crystal & space group & system & method & remark & defect formation energy [eV] \\
\hline
monoclinic SnZnSeTe & Cm & neutral vacancy on the Zn sublattice ($\mathrm{V_{Zn}}$), 36-atom supercell, elemental reference states & DFT-LDA & doubtful: it includes the strain energy of another functional's geometry & 1.10 \\
tetragonal LaZnSi & I$\bar{4}$m2 & neutral vacancy on the La sublattice ($\mathrm{V_{La}}$) (next to 8 Si and 4 Zn), 30-atom supercell, elemental reference states & GGA-PBEsol & - & 4.47 \\
monoclinic Cd$_3$Hg$_3$S$_2$Te$_4$ & Pm & neutral interstitial Cu ($\mathrm{Cu_{i}}$), 24-atom supercell, elemental reference states & N12 & doubtful: it includes the strain energy of another functional's geometry & 0.95 \\
tetragonal BaAu$_2$AlSn & P4/nmm & neutral vacancy on the Sn sublattice ($\mathrm{V_{Sn}}$), 30-atom supercell, elemental reference states & GGA-PBEsol & doubtful: it relaxed to a cell whose proportions differ from the given one's by over 8% & 1.07 \\
trigonal LaCoPoO$_6$ & P312 & neutral vacancy on the O sublattice ($\mathrm{V_{O}}$), 27-atom supercell, elemental reference states & r²SCAN & - & 2.10 \\
Ti5TaAl2C4 & P-3m1 & neutral Ti vacancy (site 1 of 3), 48-atom cell, from the pure elements & GGA-PBEsol & - & 5.26 \\
tetragonal RhPt$_2$Zn$_4$ & I4/mmm & neutral interstitial N ($\mathrm{N_{i}}$), 28-atom supercell, elemental reference states & HSE & doubtful: it includes the strain energy of another functional's geometry & 3.05 \\
rhombohedral La$_2$RuZn$_3$ & R$\bar{3}$m & neutral vacancy on the Ru sublattice ($\mathrm{V_{Ru}}$), 24-atom supercell, elemental reference states & r²SCAN & - & 0.98 \\
trigonal Y$_3$Zr$_2$N$_4$ & P$\bar{3}$m1 & neutral vacancy on the N sublattice ($\mathrm{V_{N}}$) (site 1 of 2), 36-atom supercell, elemental reference states & DFT-LDA & doubtful: it includes the strain energy of another functional's geometry & 5.06 \\
triclinic ordered Ge$_{0.9375}$Si$_{0.0625}$ & P1 & neutral vacancy on the Ge sublattice ($\mathrm{V_{Ge}}$) (site 11 of 15), supercell of 32 atoms, under germanium-rich conditions & r²SCAN & doubtful & 2.58 \\
orthorhombic TiTaIr$_2$Co$_4$ & Pmm2 & neutral vacancy on the Co sublattice ($\mathrm{V_{Co}}$) (site 2 of 4), 32-atom supercell, elemental reference states & GGA-PBEsol & - & 2.41 \\
tetragonal La$_2$NiGa$_{10}$ & I4/mmm & neutral vacancy on the Ga sublattice ($\mathrm{V_{Ga}}$) (site 3 of 4), 26-atom supercell, elemental reference states & DFT-LDA & doubtful: it includes the strain energy of another functional's geometry & 1.00 \\
monoclinic ordered PbS$_{0.75}$Se$_{0.25}$ & P2/m & neutral vacancy on the S sublattice ($\mathrm{V_{S}}$) (site 1 of 3), 32-atom supercell, elemental reference states & r2SCAN+rVV10 & - & 2.59 \\
tetragonal ScTiPd$_2$ & P4/mmm & neutral vacancy on the Pd sublattice ($\mathrm{V_{Pd}}$), 32-atom supercell, elemental reference states & PET-OMAD-S (machine-learned potential) & - & 2.07 \\
trigonal Sr$_6$PdNi & P$\bar{3}$1c & neutral vacancy on the Sr sublattice ($\mathrm{V_{Sr}}$), 32-atom supercell, elemental reference states & GGA-PBEsol & - & 1.93 \\
Ti5Se8 & C2/m & neutral Ti vacancy (site 2 of 3), 26-atom cell, Se-rich & r²SCAN & - & -0.19 \\
triclinic CuTe$_2$Se$_2$ & P$\bar{1}$ & neutral interstitial H ($\mathrm{H_{i}}$), 30-atom supercell, elemental reference states & GGA-PBEsol & - & 0.27 \\
tetragonal CaPbTi$_2$O$_6$ & P4mm & neutral antisite Pb on the Ca sublattice ($\mathrm{Pb_{Ca}}$), 40-atom supercell, elemental reference states & r2SCAN+rVV10 & - & 4.21 \\
monoclinic HfSn$_2$GeO$_8$ & Cm & neutral interstitial Hf ($\mathrm{Hf_{i}}$), 36-atom supercell, elemental reference states & MACE-MPA-0 (machine-learned potential) & - & -6.56 \\
tetragonal Zr$_2$Ir$_2$NiCuAl$_2$ & P$\bar{4}$m2 & neutral antisite Ir on the Al sublattice ($\mathrm{Ir_{Al}}$), 32-atom supercell, elemental reference states & MACE-MPA-0 (machine-learned potential) & - & 1.25 \\
HfCo6As4 & P-6m2 & neutral As vacancy (9-fold site), 33-atom cell, from the pure elements & GGA-PBEsol & - & 3.32 \\
Al3NP2 & P3m1 & neutral P-on-Al antisite (site 1 of 6), 48-atom cell, from the pure elements & TM & doubtful: it includes the strain energy of another functional's geometry & 2.15 \\
trigonal ZrMo$_3$S$_7$Te & P3m1 & neutral vacancy on the S sublattice ($\mathrm{V_{S}}$) (site 6 of 7), 36-atom supercell, elemental reference states & PET-OMat-S (machine-learned potential) & doubtful: it includes the strain energy of another functional's geometry & 2.88 \\
BeZnTe2 & P3m1 & neutral Te-on-Zn antisite, 36-atom cell, from the pure elements & PET-MAD-S 1.6 (machine-learned potential) & - & 3.58 \\
rhombohedral cesium strontium bromide (CsSrBr$_3$) & R$\bar{3}$ & neutral interstitial Xe ($\mathrm{Xe_{i}}$), 30-atom supercell, elemental reference states & r²SCAN & - & 0.44 \\
tetragonal CsKS & P4/nmm & neutral interstitial O ($\mathrm{O_{i}}$), 24-atom supercell, elemental reference states & r2SCAN+D3(BJ)-ATM & - & -1.40 \\
monoclinic SnGe$_{11}$ & Pm & neutral interstitial O ($\mathrm{O_{i}}$), supercell of 24 atoms, under tin-rich conditions & optPBE-vdW & doubtful: it includes the strain energy of another functional's geometry & -1.52 \\
GaAl5Sb6 & R3 & neutral H interstitial, 48-atom cell, from the pure elements & r²SCAN & - & 1.50 \\
Ca2MgPt4Al3 & P-4m2 & neutral Pt vacancy (site 3 of 3), 40-atom cell, from the pure elements & PET-OMAD-S (machine-learned potential) & - & 2.54 \\
ScGa3Al2N6 & P-4m2 & neutral Al vacancy, 48-atom cell, from the pure elements & r2SCAN+rVV10 & - & 9.21 \\
Ga2Al3 & R-3m & neutral Al interstitial, 65-atom cell, Al-rich & r²SCAN & doubtful: a label or description may not fit the structure that was computed & 1.57 \\
rhombohedral Zn$_3$Ga$_3$Al & R$\bar{3}$ & neutral interstitial He ($\mathrm{He_{i}}$), 28-atom supercell, elemental reference states & GGA-PBEsol & - & 2.02 \\